Calculated properties

When the etch step (*Ge)2(*SiCl)SiCl + Cl(g) → (*Ge)2SiCl2 + *SiCl• (Cl• breaking the Si-Si dimer bond; Ge in place of two of the site's Si neighbours) on Si(100)-(2×1), with one Cl on each dimer atom (1.18 nm² cell) is calculated with r2SCAN+rVV10 (remark: this method missed its lab check on barriers; its electronic state is in doubt; other bonds change too; semilocal DFT tends to lower or remove radicals' barriers; the etchant has already bound at the start; the path was followed in a higher electronic state; the saddle covers only part of the step; the saddle may be that of another motion), the reverse barrier is 0.52 eV.

When the etch step (*CH2)(*O)2SiF + CH3F(g) → (*O)2SiF2 + *CH2(CH3) (CH3F breaking the Si-C back bond; CH2 in place of one of the site's O neighbours) on hydroxylated α-cristobalite SiO2(101) surface with a single-silanol density of 4.9 OH/nm² (simulation cell with a 1.63 nm² cross-section parallel to the surface) is calculated with r2SCAN+rVV10 (remark: this method missed its lab check on barriers; the product probably lies well above its usual form), the reverse barrier is 3.91 eV.